Ru(0001) + (2×2)-O_hcp at θ = 1/4, reaction RuO4 → RuO3* + O*, 1.01 nm² periodic slab, gas held at 10 Pa | transition-state theory on r2SCAN+rVV10 (remark: this method missed its lab check on sticking probabilities; a lower, reacted state exists; the product can fall back, so it assumes a further step that takes 1 s) | log10 of the net rate per site in s⁻¹, ignoring competing reactions (150 °C): -0.8 | log10 of the net rate per site in s⁻¹, ignoring competing reactions (250 °C): -0.6 | log10 of the net rate per site in s⁻¹, ignoring competing reactions (350 °C): -0.5 | log10 of the net rate per site in s⁻¹, ignoring competing reactions (450 °C): -0.4
amorphous GaZnO_x (Ga/Zn = 1/2), O atom (bonded to 3 Ga; 2.84 Å from the defect) at interstitial H (charge +1; as a hydroxyl; nearest metals Zn at 2.3 Å, Ga at 2.4 Å, Ga at 2.8 Å, Zn at 3.0 Å and Zn at 3.1 Å) | r2SCAN meta-GGA (remark: such values missed their lab check; a learned potential made the glass; includes a lasting rearrangement of the glass) | quadrupole coupling C_Q of ¹⁷O: 4.68 MHz | field-gradient asymmetry η: 0.21
surface-fluorinated wurtzite ZnO(10-10), θ(F) = 11.9 nm⁻², reaction Zn* + en(g) → Zn(en)* (en = ethylenediamine) at a top Zn atom (originally bonded to 4 F and 1 O), surface unit cell of 1.34 nm² | HSE06-D3(BJ)//r2SCAN+rVV10 (remark: not checked against measurements; the surface is metastable, as it has a lower form) | reaction energy of the ligand's uptake: -1.91 eV
carborundum in F-43m, No. 216, slip by 1/2[1-10] on the (111) plane, shuffle set, free-electron concentration of 10×10²⁰ cm⁻³ | PBEsol on r2SCAN geometries (remark: not checked against measurements) | unstable stacking fault energy (relaxed only along the normal): 3688 mJ/m²
gas-phase dissociation GeMe3(OSiMe3)⁺ → GeMe2(OSiMe3)⁺ + CH3 | ωB97M-V//ωB97X-D3(BJ) (remark: not checked against measurements) | dissociation energy at 0 K: 0.80 eV
the reaction CH3CH(CH3)OH* → CH3CH(CH3)O* + H* on Al-terminated Al3Ti(110) | rev-vdW-DF2 (remark: not checked against measurements) | reaction energy (each species adsorbed separately): -0.88 eV
Sr-site-substituted SrTiO3 in the perovskite structure (4 Ca per 8 f.u.), one quasi-random cell, (001) film at -3% biaxial strain, space group P42mc, pseudocubic axes a ≤ b | DFT-LDA (remark: not checked against measurements; the perovskite cell's tilts and polarity may come from its cation order; for one orientation of the dopants; omits the quantum motion that keeps real SrTiO3 non-polar; includes local shifts around the defects) | mean polar displacement of Ti along a: 0.000 Å | mean polar displacement of Ti along b: 0.000 Å | mean polar displacement of Ti along c: 0.242 Å
methylated amorphous SiO2 (a model of SiOCH), with 2.8 Si-CH3 and 1.4 OH per nm², carrying the product of O-H* + Ru(EtCp)(dmpd) → O-Ru(EtCp)* + Hdmpd, reaction Ru(EtCp)* + H2 → RuH(EtCp)* + H* (with that H on an atom that held the fragment), 1.45 nm² cell, gas at 10 Pa | transition-state theory on HSE06-D3(BJ)//r2SCAN+rVV10 (remark: not checked against measurements; one patch of a glass that a learned potential made; the precursor's own reaction is doubtful; the slab may have a lower form) | Arrhenius activation energy of the reaction from the adsorbed state (250 °C): 0.88 eV | log10 of the rate constant of the reaction from the adsorbed state in s⁻¹ (250 °C): 4.7 | log10 of the reverse rate constant in s⁻¹ (250 °C): 12.8 | log10 of the forward rate per site in s⁻¹, ignoring the reverse reaction (250 °C): -1.2
S adsorbed on clean Mo(110), coverage 4.8 nm⁻², reaction 1/2 S2(g) → S(surface), surface unit cell of 0.84 nm² | RPBE//r2SCAN+rVV10 (remark: r2SCAN+rVV10 missed its lab check) | mean reaction energy (from zero up to this coverage): -3.29 eV | mean reaction energy (from 3.6 per nm² up to this coverage): -2.95 eV
monoclinic zirconium(IV) oxide, Hf interstitial migration, path: the lowest for long-range travel along one line, charge +4 | GGA-PBEsol (remark: not checked against measurements) | migration barrier: 2.08 eV
perovskite SrSnO3, (001) film at -1% biaxial strain, space group P21/m, pseudocubic axes a ≤ b | DFT-LDA (remark: the same calculation in PBEsol on the r2SCAN+rVV10 structure missed its lab check) | optical permittivity along a: 4.32 | optical permittivity along b: 4.31 | optical permittivity along c: 4.36
oxidative addition reaction Ir(CH2CHCH2)(CO)2 + H2 → IrH2(CH2CHCH2)(CO)2 in the gas phase | ωB97M-V on a saddle from the learned potential OrbMol-v2 (remark: not checked against measurements; DFT didn't confirm this saddle) | transition-state electronic energy relative to the separated reactants (singlet path, step 2 of 2): 12.0 kJ/mol
an adlayer of NiCp on Ni-terminated δ-Ni2Si(100) (axes b < a < c), 1.57 nm² cell | RPBE//rev-vdW-DF2 (remark: not checked against measurements) | mean formation energy per adsorbate (5.7 per nm², against Ni(s), CH4(g) and H2(g)): 7.56 eV
clean copper (111) surface, reaction AlMe2(OiPr) → AlMe(OiPr)* + Me* (AlMe2(OiPr) = isopropoxodimethylaluminium), 0.88 nm² periodic slab, gas held at 10 Pa | transition-state theory on optB88-vdW//r2SCAN+rVV10 (remark: r2SCAN+rVV10 missed its lab check on sticking probabilities) | log10 of the rate constant of the reaction from the adsorbed state in s⁻¹ (250 °C): 7.8
amorphous In-Ga-Zn oxide (In:Ga:Zn = 1:4:1), Ga atom (bonded to 5 O; to 4 O without the defect; 3.17 Å from the defect) at an O vacancy holding two H (charge +2; as one H on metal and a hydroxyl; the missing O was bonded to 1 In and 2 Ga; nearest metals Ga at 1.6 Å, Ga at 2.0 Å, In at 2.6 Å, Ga at 3.2 Å and Ga at 3.3 Å) | HSE06 on r2SCAN geometries (remark: such values missed their lab check; a learned potential made the glass) | quadrupole coupling C_Q of ⁷¹Ga: -21.3 MHz
adsorbate-free Rh(111), surface Rh atom (bonded to 9 Rh, and to N of the adsorbate; 0.1 Å above the adsorbate-free surface's top heavy atom; one of 3 alike) beside intact adsorbed N2O, 1.01 nm⁻² coverage | PBEsol ΔSCF on r2SCAN+rVV10 geometries (remark: at best metastable, as a reacted form is lower) | core-level Rh 3d5/2 binding energy (from the Fermi level, calibrated to one measured line): 307.03 eV | core-level Rh 3d5/2 binding-energy shift (relative to the substrate's own line): -0.19 eV
gas-phase protolysis Ni(CH2CHCH2)Cp + HCOOH → Ni(CH2CHCH2)(HCOO) + CpH | ωB97X-D3(BJ) | Ni-C distance (reacting bond in the first reactant): 2.08 Å | Ni-C Mayer bond order (reacting bond in the first reactant): 1.74 | Hirshfeld charge on the Ni in the first reactant: 0.10 e | H-O distance (reacting bond in the second reactant): 0.97 Å | H-O Mayer bond order (reacting bond in the second reactant): 0.95
amorphous indium gallium zinc oxide with an atomic ratio of In:Ga:Zn = 1:3:6, O atom (neighbours Ga at 1.83 Å (which has 4 O), Zn at 1.93 Å (4 O), Zn at 2.01 Å (5 O), Ga at 2.28 Å (5 O); 2.53 Å from the defect) at interstitial H (charge 0; as H on metal; nearest metals Zn at 1.8 Å, Zn at 1.8 Å, Ga at 2.9 Å, Ga at 2.9 Å and Zn at 3.2 Å) | r2SCAN meta-GGA (remark: a learned potential made the glass; the structure isn't a minimum in HSE06; this form is never the stable one in HSE06) | isotropic ¹⁷O hyperfine coupling: -27.0 MHz | principal ¹⁷O hyperfine value (smallest in size): -11.8 MHz | principal ¹⁷O hyperfine value (middle in size): -11.8 MHz | principal ¹⁷O hyperfine value (largest in size): -57.5 MHz
H2S on the clean TiO2-terminated tetragonal SrTiO3(001) surface, molecularly adsorbed at 0.83 per nm² | r2SCAN+rVV10 (remark: the real surface's reconstruction is left out) | shortest bond from adsorbate S to surface Ti: 2.69 Å | largest change in S-H bond length on adsorption: 0.004 Å
a-Al2O3 slab with 7.2 surface OH per nm², Mo(CO)6 adsorbed on a full inhibitor layer of 2,2,6,6-tetramethyl-3,5-heptanedione (enol) (bound by Hthd + OH* → C11H19O2* + H2O; 1.8 per nm²), less one molecule per cell,, 1.11 nm² surface unit cell | HSE06-D3(BJ)//r2SCAN+rVV10 (remark: not checked against measurements; one patch of a glass that a learned potential made; the slab has a lower form) | molecular adsorption energy (negative if bound): -0.78 eV
zinc-blende AlP in F-43m, interstitial Cu, in the growth that favours it most, with chemical potentials relative to the elements of 0 eV for Cu | r2SCAN with HSE06 band edges + a hydrogenic model with r2SCAN's band mass (remark: a lower state may be missing; not converged with the cell's size; not checked against measurements) | formation energy with Fermi level at valence band top (charge 0): 2.04 eV
fifth transition state in the aqueous cleavage of the Si-H bond of Si(SiH3)(NH2)(OH)-H (a cluster model of silicon with nitrogen) by F⁻, 3 further explicit waters, etchant at 1 mol/L, associative path; at this point: H transfer | ωB97M-V/SMD//B3LYP-D4 | intrinsic atomic orbital charge on the central Si: 1.54 e | intrinsic atomic orbital charge on the leaving H: -0.51 e
trivalent silicon defect bonded to three Si atoms near the interface of ZrO2/SiO2 on Si(001), in the silicon, 0.6 Å away from interface 1 with SiO2, top (001) face | HSE06 hybrid DFT (remark: one site in one model; this method failed its lab check) | effective correlation energy U (charge 0): 0.82 eV
indium monophosphide, point defect Sc_In, neutral defects at 1e20 cm⁻³ | r2SCAN + T-matrix and Boltzmann transport (remark: this method missed its lab check) | lattice thermal conductivity at 200 K: 38.1 W/(m K) | lattice thermal conductivity at 400 K: 22.2 W/(m K) | lattice thermal conductivity at 600 K: 15.4 W/(m K)
gas-phase ion-pair formation e⁻ + InMe(NH3) → InMe⁻ + NH3⁺ + e⁻ | r2SCAN-D4//ωB97X-D3(BJ) (remark: not checked against measurements) | thermochemical threshold energy at 0 K: 10.00 eV
Si–H bond cleavage in Si(SiH3)2F-H (Si cluster model) by H2O in aqueous solution, in neat water with 3 additional explicit waters, associative route | LC-ωPBE-D3(BJ)/SMD//B3LYP-D4 (remark: this method missed its lab check; in ωB97M-V/SMD it lies below a neighboring minimum, so is no barrier from that side) | Gibbs energy of the first transition state relative to the separated reactants (Si-O forms and 2 H transfers, 25 °C): 59.4 kJ/mol
CH3C* dissociation into CH3* and C* on Ir(211) | harmonic transition-state theory on RPBE//rev-vdW-DF2 | log10 of the forward rate constant in s⁻¹ (200 °C): -2.9 | log10 of the forward rate constant in s⁻¹ (300 °C): 0.0 | log10 of the forward rate constant in s⁻¹ (400 °C): 2.0 | log10 of the backward rate constant in s⁻¹ (300 °C, per site at unit coverages): 2.9
SiMe3(OMe) adsorbed on bare RuAl(110), coverage 1.00 per nm², reacted: split into SiC3H9O (on Al and Ru) and CH3 (on Al and Ru), 1 C-O bond opened | vdW-DF2 (remark: the same calculation in r2SCAN+rVV10 missed its lab check; other products may be lower) | reactive adsorption energy from the gas (negative if exothermic): -1.55 eV
the Σ19 (331)[1-10] symmetric tilt grain boundary in rock-salt TiC | r2SCAN meta-GGA (remark: not checked against measurements) | work of separation: 5.37 J/m²
Ti-substituted Pca2₁ ZrO2, 18.8% of cation sites, all stresses relaxed to zero, one SQS model Zr26Ti6O64, homogeneous (not domain-wall) switching with polar and spacer layers swapped | r2SCAN+rVV10 | mean travel of the anions relative to the cations: 0.474 Å | effective charge of an anion over its travel: -1.96 e
gas-phase reaction ZnCl(OtBu) → ZnCl + OtBu | ωB97M-V//PBE0-D3(BJ) (remark: not checked against measurements; unsure, as CCSD(T) disagrees) | bond dissociation enthalpy at 298 K: 350.7 kJ/mol | Gibbs energy of reaction at 298 K and 1 bar: 302 kJ/mol | Gibbs energy of reaction at 500 K and 1 bar: 267 kJ/mol | Gibbs energy of reaction at 700 K and 1 bar: 233 kJ/mol
combined attack of HF(aq) and H3O⁺(aq) that cleaves the Si–N bond in silicon nitride modeled as the cluster Si(OH)3-NHSiH3, extra explicit H2O: 3, etchant: 1 mol/L, preassociated, mechanism: associative | ωB97M-V/SMD//B3LYP-D4 (remark: this method missed its lab check) | electronic energy of the reactant complex relative to the separated reactants: -54.1 kJ/mol | electronic energy of the first transition state relative to the separated reactants (Si-F forms and H transfer): -44.1 kJ/mol | electronic energy of the intermediate relative to the separated reactants (adduct): -106.6 kJ/mol | electronic energy of the second transition state relative to the separated reactants (Si-N breaks): -83.7 kJ/mol | electronic energy of the product complex relative to the separated reactants: -140.4 kJ/mol